First-principles data

Q: What does HISS give for the Si_2Ge≡Ge• dangling bond with added F, near the SiO₂/relaxed Si₀.₅Ge₀.₅(001) interface (within Si₀.₅Ge₀.₅, 1.4 Å from interface no. 1) (remark: one site in one model; the site was built around H, so may be tight; a lower structure may be missing; not checked against measurements)?
A: The passivation reaction energy (negative if exothermic) exchanging atoms with F2 molecules (Fermi level at mid-gap of Si0.5Ge0.5) is -3.97 eV and the passivation reaction energy (negative if exothermic) from HF, releasing 1/2 H2 (Fermi level at mid-gap of Si0.5Ge0.5) is -0.93 eV.

Q: What does rev-vdW-DF2//r2SCAN+rVV10 give for the reaction Al(PEt3)2* + 3 F* → Al vacancy + AlF3(PEt3)2(g) at a top Al atom (originally bonded to 3 O and 3 F) on fluorinated α-Al₂O₃(0001) with 15.3 F/nm² (simulation cell with a 1.37 nm² cross-section parallel to the surface) (remark: not checked against measurements; a state may be metastable)?
A: The desorption energy of the etch product is 2.31 eV.

Task: estimate the PBEsol on rescaled r2SCAN geometries result for a self-supporting film (orientation (0001), thickness 0.65 nm) of Os (space group P6₃/mmc) (3-atomic-layer slab, ordered O adsorption on the top side at a coverage of 7.7 × 10¹⁴ atoms/cm², conduction along [112̄0] at 300 K) (remark: not checked against measurements).
Answer: ballistic conductance per width 7.96 G₀/nm, ballistic conductance per cross-sectional area 0.955 ×10¹⁵ S/m², ratio to the bulk's ballistic conductance per area 0.804, ratio to the bulk's conductivity (at the same constant relaxation time) 0.460 and ratio to the clean film's ballistic conductance (along the same crystal direction) 0.634

Q: What does CCSD(T)//ωB97X-D3(BJ) give for the gas-phase ion-pair formation e⁻ + Ni(CO)2(CNMe) → Ni(CO)(CNMe)⁻ + CO⁺ + e⁻ (CNMe: methyl isocyanide) (remark: not checked against measurements; some of this molecule's thresholds have a large triples correction; spin-contaminated)?
A: The thermochemical threshold energy at 0 K is 15.22 eV.

Q: What does HSE06 give for vacancy-assisted diffusion of substitutional Se on As sites in zinc-blende GaAs (path: the lowest for long-range travel, charge +2) (remark: the pair may not be bound; a rival form or path lies close; the same calculation in r2SCAN missed its lab check)?
A: The migration volume (positive if pressure raises the barrier) is 9.1 Å³, the slope of the migration barrier with tensile biaxial strain in the (001) plane (minimum over orientations) is -148 meV/%, the slope of the migration barrier with tensile biaxial strain in the (001) plane (maximum over orientations) is 120 meV/%, the slope of the migration barrier with tensile strain under uniaxial stress along [110] (minimum over orientations) is -107 meV/% and the slope of the migration barrier with tensile strain under uniaxial stress along [110] (maximum over orientations) is 66 meV/%.

Q: What does harmonic transition-state theory on r2SCAN+rVV10//rev-vdW-DF2 give for decomposition of surface-bound cyclo[CH(SiH)CHCHCHCH] to surface cyclopentadienyl and surface SiH on CoSi₂(110) terminated by both Co and Si (remark: the same calculation in rev-vdW-DF2 missed its lab check on barriers)?
A: The log10 of the forward rate constant in s⁻¹ (200 °C) is 6.7, the log10 of the forward rate constant in s⁻¹ (300 °C) is 8.1, the log10 of the forward rate constant in s⁻¹ (400 °C) is 9.0 and the log10 of the backward rate constant in s⁻¹ (300 °C, per site at unit coverages) is 2.9.

Q: What does harmonic transition-state theory on RPBE//rev-vdW-DF2 give for the reaction Ru(CH2CHCHCH2)(PhEt)* → Ru(PhEt)* + CH2CHCHCH2* on Ru(10-11) (PhEt: ethylbenzene) (remark: an adsorbate's ring lies on the surface, and has nearly left its metal)?
A: The log10 of the forward rate constant in s⁻¹ (200 °C) is 11.3, the log10 of the forward rate constant in s⁻¹ (300 °C) is 11.6 and the log10 of the forward rate constant in s⁻¹ (400 °C) is 11.8.

Q: What does optB88-vdW//rev-vdW-DF2 give for the reaction Ru(chd)(CO)3* → Ru(CO)3* + chd* on Al/Ru-terminated RuAl(110) (chd: 1,3-cyclohexadiene) (remark: the same calculation in rev-vdW-DF2 missed its lab check; a lower path, on which other bonds change too, may exist; the barrier may be far too high, as the path may not begin at the reactant's lowest pose; DFT didn't follow the whole path)?
A: The activation barrier from the adsorbed reactant is 1.78 eV and the energy of the transition state relative to the gas-phase reactant is -1.76 eV.

Q: What does HSE06 give for Alᵢ in ZrSiO₄ (space group I4₁/amd) (in the energetically most favorable arrangement on its migration route) (remark: not checked against measurements)?
A: The relaxation volume (charge +3, Fermi level at the valence band top) is 8.9 Å³ and the relaxation volume (charge +3, Fermi level at the conduction band bottom) is 22.2 Å³.

Task: estimate the PBEsol on HSE06 geometries result for F on N's site next to Mn on Ga's site in wurtzite GaN (space group P63mc) (charge +2, spin 2, about Cs symmetry, nucleus: F with 3 Ga at 2.17 to 2.22 Å and 1 Mn at 2.29 Å, part of the defect, 2.29 Å from the atom with the most spin).
Answer: net spin on the atom (in its Voronoi cell) 0.069 electrons

Task: estimate the r2SCAN on HSE06 geometries result for a nearest-neighbor B(Si)–Ge(Si) pair in β-Si₃N₄ (charge 0, spin 1/2, about Cs symmetry, nucleus: N with 1 B at 1.69 Å, 1 Si at 1.81 Å and 1 Ge at 1.89 Å, with the most spin).
Answer: quadrupole coupling eQVzz/h of ¹⁴N 2.37 MHz and net spin on the atom (in its Voronoi cell) 0.685 electrons

Task: estimate the r2SCAN result for an In atom (bonded to 6 O; 3.31 Å from the defect) at interstitial H (charge +1; as a hydroxyl; nearest metals In at 2.5 Å, In at 2.6 Å, In at 2.8 Å, Ga at 2.9 Å and In at 3.0 Å) in amorphous oxide of In and Ga in the atomic ratio 2:1 (remark: such values missed their lab check, which had only other elements; a learned potential made the glass; includes a lasting rearrangement of the glass).
Answer: quadrupole coupling C_Q of ¹¹⁵In -224 MHz and field-gradient asymmetry η 0.54

Task: estimate the ωB97M-V/SMD//B3LYP-D4 with no outer waters result for aqueous [Ge(C6H4NO2)(OH)4]⁻ (octahedral, singlet, ligand bound by 1 carboxyl O and 1 ring N; ligand, in any protonation state: picolinate).
Answer: Wiberg bond order from Ge to the ligand's carboxyl O 0.37, Wiberg bond order from Ge to the ligand's ring N 0.37, lowest Wiberg bond order from Ge to hydroxide 0.61 and highest Wiberg bond order from Ge to hydroxide 0.62

Q: What does harmonic transition-state theory on r2SCAN+rVV10//rev-vdW-DF2 give for the CHNH₂* → CHNH* + H* step on a θ-CuAl₂(101) slab with mixed Al/Cu termination (remark: the same calculation in rev-vdW-DF2 missed its lab check on barriers)?
A: The log10 of the forward rate constant in s⁻¹ (200 °C) is 4.1, the log10 of the forward rate constant in s⁻¹ (300 °C) is 5.7, the log10 of the forward rate constant in s⁻¹ (400 °C) is 6.9 and the log10 of the backward rate constant in s⁻¹ (300 °C, per site at unit coverages) is 0.9.

Task: estimate the HSE06 result for an O vacancy near the interface of Al2O3 on In0.5Ga0.5As(110) (1.1 Å into the amorphous Al2O3 from interface 1, the upper (110) face of In0.5Ga0.5As against Al2O3, total charge +1, reaction: H in the O vacancy → the vacancy + H on a nearby anion) (remark: one path at one site in one model; the reactants have a lower arrangement; not checked against measurements).
Answer: reaction energy (final less initial state) 0.90 eV

Task: estimate the LAK on r2SCAN geometries result for an In atom (bonded to 5 O; to 6 O without the defect; 2.40 Å from the defect) at an O vacancy (charge 0; the missing O was bonded to 1 In, 1 Ga and 2 Zn; nearest metals Ga at 1.5 Å, Zn at 1.7 Å, Zn at 2.1 Å, In at 2.4 Å and Zn at 3.4 Å) in amorphous In-Ga-Zn-O (In:Ga:Zn = 4:2:3) (remark: such values missed their lab check, which had only other elements; a learned potential made the glass).
Answer: quadrupole coupling C_Q of ¹¹⁵In 264 MHz

Task: estimate the r2SCAN+rVV10//rev-vdW-DF2 result for Ir(acac)(CO)₂* → Ir(CO)₂* + acac* on Ir(211)/CO (7.7 CO per nm²) (1.82 nm² cell, acac: acetylacetonate) (remark: the same calculation in rev-vdW-DF2 missed its lab check on clean surfaces' barriers).
Answer: energy of the transition state relative to the gas-phase reactant -2.49 eV and energy of the transition state less that on the clean surface, both relative to the gas 2.50 eV

Task: estimate the r2SCAN+rVV10 result for t-KNbO₃(001) (space group P4mm) between Ru-terminated RuAl(001) electrodes in short circuit (16 cation planes thick, ending in NbO2 below and KO above, CsCl-type RuAl strained to fit the film, abrupt single-domain model, polarized toward the top interface, at the interface that the polarization points toward) (remark: not checked against measurements; the electrode is strained by up to 5.8%).
Answer: distance from the film's outermost cations to the electrode's first plane 2.48 Å, buckling of the electrode's first plane 0.35 Å, Bader charge of the nearer half of the electrode 0.92 e/nm², mean Bader charge of the film's outermost O -1.14 e and greatest height of the film's O beyond its outermost cations 0.22 Å

Task: estimate the r2SCAN+rVV10 result for the band of the twist of CH2 bonded to C and N (mixed with the bend of OH bonded to Si; the higher in wavenumber of 2 such; one mode per cell) at the reacting site after the step O-H* + SiMe3(NC4H8) → O-SiMe2(NC4H8)* + CH4 on SiO₂ (amorphous, surface OH: 4.1 nm⁻²) (cell covering 1.5 square nanometres) (remark: such values missed their lab check in r2SCAN+rVV10; one small patch, and a learned potential made the glass; the product may have lower forms).
Answer: harmonic wavenumber 1264 cm-1

Task: estimate the TASK result for an N(Si)2 dangling-bond defect near the interfaces of Si₃N₄ with the polar faces of GaN (2.7 Å deep in a-Si₃N₄ on Ga-face GaN (0001), interface 1) (remark: one site in one model; shallow levels aren't counted; the carrier is trapped on other atoms nearby).
Answer: stable charge with the Fermi level at the VBM of GaN 1 e and stable charge with the Fermi level at the CBM of GaN -1 e

Task: estimate the rev-vdW-DF2//r2SCAN+rVV10 result for the reaction Cl* + H* → HCl(g) (recombinative desorption) at an adatom and the nearest rest atom (Ge-Cl and Sn-H) on Ge(111)-2×2 with adatoms, otherwise clean (cell cross-section 1.66 nm² parallel to the surface) (remark: r2SCAN+rVV10 missed its lab check on barriers).
Answer: activation barrier 0.82 eV and reverse barrier (from the adsorbed products) 0.29 eV

Task: estimate the r2SCAN on HSE06 geometries result for Si on Al's site next to interstitial N in wurtzite AlN (space group P63mc) (charge +1, spin 1/2, about Cs symmetry, nucleus: Al with 4 N at 1.86 to 1.88 Å, 2.9 Å from the atom with the most spin).
Answer: quadrupole coupling eQVzz/h of ²⁷Al 6.65 MHz and net spin on the atom (in its Voronoi cell) -0.001 electrons

Task: estimate the ωB97M-V//r2SCAN+rVV10 result for the reaction Hf* + F* + NH3(g) → Hf(NH2)* + HF(g) at a top Hf atom (originally bonded to 6 F) on HfF₄(100) surface (simulation cell with a 1.52 nm² cross-section parallel to the surface) (remark: not checked against measurements).
Answer: reaction energy of the ligand's uptake 0.70 eV

Task: estimate the HSE06 on r2SCAN geometries result for an In atom (neighbours O at 2.06, 2.18 and 2.18 Å; H at 1.71 Å; nearest metal In at 3.39 Å; 1.71 Å from the defect) at interstitial H (charge -1; as H on metal; nearest metals In at 1.7 Å, In at 2.5 Å, In at 3.1 Å, In at 3.3 Å and In at 3.4 Å) in amorphous In-Zn oxide (In:Zn = 5:1) (remark: such values missed their lab check, which had only other elements; a learned potential made the glass; usually not the lowest form at this charge; includes a lasting rearrangement of the glass).
Answer: quadrupole coupling C_Q of ¹¹⁵In -502 MHz and field-gradient asymmetry η 0.08

Task: estimate the HSE06 ΔSCF on r2SCAN+rVV10 geometries result for a C atom (bonded to 2 H, C and Al; one of 3 alike) of intact adsorbed AlEt3 on clean (100) surface of germanium with p(2×2) ordering of buckled dimers (θ = 0.78 nm⁻²) (remark: not checked against measurements; at best metastable, as a reacted form is lower).
Answer: core-level C 1s binding-energy shift (relative to C bonded to 2 H, C and Al in gaseous AlEt3) -1.74 eV

Task: estimate the DD-PBE0 on HSE06 geometries result for a nearest-neighbor Al(Si)–La(Hf) pair in zircon-type HfSiO₄ (charge -1, spin 1/2, about C1 symmetry, nucleus: Al with 4 O at 1.69 to 1.75 Å, part of the defect, 1.75 Å from the atom with the most spin).
Answer: quadrupole coupling eQVzz/h of ²⁷Al -11.9 MHz and net spin on the atom (in its Voronoi cell) -0.008 electrons

Task: estimate the ωB97M-V//r2SCAN+rVV10 result for the etch step *OH + *OH → *O + H2O(g) (H2O forming from OH and a neighbouring OH; once the site has reacted with 2 HF) on m-ZrO₂(1̄11), clean surface (simulation cell with a 1.33 nm² cross-section parallel to the surface) (remark: not checked against measurements; a better way to the gas may need less).
Answer: desorption energy of the gaseous product 1.84 eV

Q: What does PBEsol on HSE06 geometries give for a nearest-neighbor C(B)–C(N) pair in hexagonal BN (at the measured lattice, charge -1, spin 1/2, about C2v symmetry, nucleus: B with 2 N at 1.46 to 1.47 Å and 1 C at 1.48 Å, 2.51 Å from the atom with the most spin, mean of 2 alike)?
A: The isotropic ¹¹B hyperfine coupling a is 2.75 MHz, the axial ¹¹B hyperfine coupling b (A∥ = a + 2b) is 3.48 MHz, the quadrupole coupling eQVzz/h of ¹¹B is 3.33 MHz and the net spin on the atom (in its Voronoi cell) is 0.055 electrons.

Q: What does DD-PBE0 on HSE06 geometries give for Au(C) in cubic diamond (C) (charge -2, spin 1/2, about Cs symmetry, nucleus: Au with 7 C at 1.91 to 2.53 Å, part of the defect, 1.92 Å from the atom with the most spin)?
A: The net spin on the atom (in its Voronoi cell) is 0.256 electrons.

Q: What does LAK ΔSCF on r2SCAN geometries give for an In atom (neighbours O at 2.05, 2.22, 2.22, 2.23 and 2.60 Å; H at 1.88 Å; nearest metal In at 3.18 Å; 1.88 Å from the defect) at an O vacancy holding one H (charge +1; as H on metal; the missing O was bonded to 3 In and 1 Zn; nearest metals In at 2.1 Å, In at 2.2 Å, In at 2.5 Å, Zn at 2.7 Å and In at 3.6 Å) in amorphous In-Zn oxide (In:Zn = 2:1) (remark: not checked against measurements; a learned potential made the glass; includes a lasting rearrangement of the glass; without the cell's charged background, about 0.2 eV higher per unit of positive charge)?
A: The core-level In 3d binding-energy shift (relative to its element's mean in the defect-free film) is 0.17 eV.

Q: What does HISS give for Cr(Zn) in zinc-blende ZnS (space group F4̄3m) (total magnetic moment 3 μB for q = +1 and 4 μB for q = 0) (remark: such values missed their lab check)?
A: The vertical emission energy if radiative (electron capture at charge +1) is 2.58 eV, the vertical photoionization energy (electron release from charge 0) is 3.64 eV, the vertical emission energy if radiative (hole capture at charge 0) is 0.28 eV and the vertical photoionization energy (hole release from charge +1) is 1.34 eV.

Task: estimate the r2SCAN+rVV10 result for the reaction O-Zr(C5H5)(NMe2)2* + H2O → O-Zr(C5H5)(NMe2)(OH)* + HNMe2 (co-reactant's ligand exchange; following O-H* + ZrCp(NMe2)3 → O-Zr(C5H5)(NMe2)2* + HNMe2; the grafted Zr is bonded to one O and one OH of the surface) on amorphous HfO2 with 6.7 OH per nm² (1.19 nm² cell) (remark: this method missed its lab check on barriers; one patch of a glass that a learned potential made).
Answer: activation barrier (from the adsorbed state) 0.57 eV, transition-state energy (relative to the separated reactants) -0.35 eV, reverse barrier (from an intermediate) 0.80 eV and overall barrier (largest rise from any state to a later one, desorption included) 0.71 eV